First-principles data

Task: estimate the rev-vdW-DF2 result for the reaction Ru(CH2CHCHCH2)(PhEt)* → Ru(CH2CHCHCH)(PhEt)* + H* on Ru(0001) precovered with 5.0 O per nm² (1.59 nm² cell, PhEt: ethylbenzene) (remark: this method missed its lab check on clean surfaces' barriers; a pose with a barely broken bond is lower; an adsorbed state may be short-lived).
Answer: activation barrier from the adsorbed reactant 0.59 eV

Task: estimate the rev-vdW-DF2 result for the reaction SiH3CH3* → CH3* + SiH3* on Co/Si-terminated CoSi(100) precovered with 3.2 Me-amd per nm² (1.56 nm² cell, Me-amd: N,N'-dimethylacetamidinate) (remark: this method missed its lab check on clean surfaces' barriers; it may split as it lands; the layer has a lower arrangement that the search missed).
Answer: activation barrier from the adsorbed reactant 1.34 eV

Q: What does RPBE//rev-vdW-DF2 give for the reaction MoCp2Cl2* → Mo(cyclo[CCHCHCHCH])CpCl2* + H* on Mo(110) precovered with 11.4 Si per nm² (1.75 nm² cell) (remark: the surface itself rearranges; the reactant is unbound in this method, so this means little)?
A: The activation barrier from the adsorbed reactant is 1.13 eV.

Task: estimate the r2SCAN+rVV10//rev-vdW-DF2 result for the reaction IrCp(CO)2* → Ir(cyclo[CCHCHCHCH])(CO)2* + H* on Ir(111) precovered with 3.7 NH per nm² (surface cell area 1.61 nm²) (remark: the same calculation in rev-vdW-DF2 missed its lab check on clean surfaces' barriers; an adsorbate's ring lies on the surface, and has nearly left its metal; the layer has a lower arrangement that the search missed; the layer rearranges into a higher form than its reference, and a lower one may exist; the search may have missed a lower arrangement of the layer).
Answer: activation barrier from the adsorbed reactant 0.79 eV

Task: estimate the rev-vdW-DF2 result for the reaction cyclo[CCH2CH2CHCHCH2CH2CH]* → cyclo[CCH2CHCHCHCH2CH2CH]* + H* on Al/Cu-terminated θ-CuAl2(101) (remark: this method missed its lab check).
Answer: activation barrier from the adsorbed reactant 0.91 eV

Q: What does RPBE//rev-vdW-DF2 give for the reaction RhCp(CO)2* → Rh(CO)2* + (Cp)* on Rh(211) precovered with 11.2 H per nm² (surface cell area 1.78 nm²) (remark: an adsorbate's ring lies on the surface, and has nearly left its metal; only an estimate, as no saddle converged)?
A: The activation barrier from the adsorbed reactant is 0.45 eV.

Task: estimate the RPBE//rev-vdW-DF2 result for conversion of the ring species cyclo[C(CH3)CH2CH2CH2CH2]* to cyclo[C(CH3)CH2CH2CH2CH]* with release of H* onto Hf/N-terminated HfN(100).
Answer: activation barrier from the adsorbed reactant 1.18 eV

Q: What does optB88-vdW//rev-vdW-DF2 give for CH3CH(CH3)NC(CH)NCH(CH3)CH3* dissociation to CH3CH(CH3)NC(C)NCH(CH3)CH3* + H* on the CoSi2(110) surface exposing both Co and Si (remark: the same calculation in rev-vdW-DF2 missed its lab check)?
A: The activation barrier from the adsorbed reactant is 0.42 eV.

Task: estimate the r2SCAN+rVV10//rev-vdW-DF2 result for the reaction Ru(OH)* → Ru* + OH* on Al/Ru-terminated RuAl(110) (remark: the same calculation in rev-vdW-DF2 missed its lab check; the slab's lower magnetic state isn't used).
Answer: activation barrier from the adsorbed reactant 0.53 eV

Task: estimate the r2SCAN+rVV10//rev-vdW-DF2 result for the H-transfer step from adsorbed CH3NC(CH3)O to the Co(0001) surface, CH3NC(CH3)O* → CH3C(O)NCH2* + H* (remark: the same calculation in rev-vdW-DF2 missed its lab check).
Answer: activation barrier from the adsorbed reactant 0.85 eV

Q: What does optB88-vdW//rev-vdW-DF2 give for the reaction SiCl4* → SiCl3* + Cl* on Ni/Si-terminated NiSi(111) precovered with 0.6 iPr-dad per nm² (1.54 nm² cell, iPr-dad: 1,4-diisopropyl-1,4-diazabutadiene) (remark: the same calculation in rev-vdW-DF2 missed its lab check on clean surfaces' barriers; the saddle is mainly another motion than the bond's breaking)?
A: The activation barrier from the adsorbed reactant is 0.39 eV and the energy of the transition state relative to the gas-phase reactant is -0.27 eV.

Q: What does RPBE//rev-vdW-DF2 give for the reaction SiF3CH3* → CH3* + SiF3* on Si/Ti-terminated Ti5Si3(0001) (remark: the program warned about an electronic state)?
A: The activation barrier from the adsorbed reactant is 1.00 eV and the energy of the transition state relative to the gas-phase reactant is 0.62 eV.

Q: What does RPBE//rev-vdW-DF2 give for loss of one F atom from adsorbed Al(C2H5)F to the surface, forming Al(C2H5)* and F*, on Al-terminated Ni2Al3(10-11)?
A: The activation barrier from the adsorbed reactant is 0.11 eV.

Q: What does r2SCAN+rVV10//rev-vdW-DF2 give for dissociation of adsorbed Ni(CH2CHCH2)2 into adsorbed Ni(CH2CHCH2)(CH2CHCH) and adsorbed H on Ni-terminated δ-Ni2Si(100), axes ordered b < a < c, at a CH2CHCH2 precoverage of 2.9 nm⁻² (surface cell area 1.05 nm²) (remark: the same calculation in rev-vdW-DF2 missed its lab check on clean surfaces' barriers; the layer rearranges into a higher form than its reference, and a lower one may exist)?
A: The activation barrier from the adsorbed reactant is 0.68 eV and the energy of the transition state relative to the gas-phase reactant is -0.34 eV.

Q: What does optB88-vdW//rev-vdW-DF2 give for the reaction TaCp(CO)4* → TaCp(CO)3* + CO* on N-terminated ε-TaN(10-11) (remark: the same calculation in rev-vdW-DF2 missed its lab check)?
A: The activation barrier from the adsorbed reactant is 0.46 eV and the energy of the transition state relative to the gas-phase reactant is -3.44 eV.

Q: What does optB88-vdW//rev-vdW-DF2 give for dissociation of adsorbed RhCl3 into adsorbed RhCl2 and adsorbed Cl on Si-terminated MnP-type RhSi(011) (axes b < a < c) precovered with 12.6 Si atoms/nm² (surface cell area 1.58 nm²) (remark: the same calculation in rev-vdW-DF2 missed its lab check on clean surfaces' barriers; the surface itself rearranges; the layer rearranges into a higher form than its reference, and a lower one may exist; it may split as it lands; the search may have missed a lower arrangement of the layer; only an estimate, as no saddle converged)?
A: The activation barrier from the adsorbed reactant is 0.43 eV.

Task: estimate the RPBE//rev-vdW-DF2 result for the reaction Si3H8* → SiH3SiH2* + SiH3* on Si-terminated tetragonal WSi2(112) precovered with 4.0 N(CH3)2 per nm² (1.24 nm² cell) (remark: the reactant is unbound in this method, so this means little).
Answer: activation barrier from the adsorbed reactant 3.18 eV

Q: What does r2SCAN+rVV10//rev-vdW-DF2 give for loss of one I atom from adsorbed SiHI2 to the surface, forming SiHI* and I*, on Si-terminated Mo5Si3(110) (remark: the same calculation in rev-vdW-DF2 missed its lab check)?
A: The activation barrier from the adsorbed reactant is 0.49 eV.

Task: estimate the r2SCAN+rVV10//rev-vdW-DF2 result for SiH2I2* → SiH2I* + I* on Br-precovered, Si-terminated NbSi2(10-12) (6.5 Br/nm²) (surface cell area 1.53 nm²) (remark: the same calculation in rev-vdW-DF2 missed its lab check on clean surfaces' barriers; the surface itself rearranges; the layer rearranges into a higher form than its reference, and a lower one may exist; the barrier may be too low, as DFT didn't follow the whole path).
Answer: activation barrier from the adsorbed reactant 1.82 eV, reverse activation barrier from the separately adsorbed products 1.31 eV and energy of the transition state relative to the gas-phase reactant 1.33 eV

Q: What does optB88-vdW//rev-vdW-DF2 give for loss of one H atom from adsorbed CHCHCH to the surface, forming CHCHC* and H*, on Al-terminated NiAl(100) (remark: the same calculation in rev-vdW-DF2 missed its lab check)?
A: The activation barrier from the adsorbed reactant is 2.07 eV.

Task: estimate the optB88-vdW//rev-vdW-DF2 result for the reaction Ti(N(CH3)2)2Cl2* → Ti(N(CH3)2)Cl2* + N(CH3)2* on Si/Ti-terminated C54-TiSi2(131) (axes a < b < c) (remark: the same calculation in rev-vdW-DF2 missed its lab check; it probably has a faster way to split).
Answer: activation barrier from the adsorbed reactant 0.45 eV and energy of the transition state relative to the gas-phase reactant -2.88 eV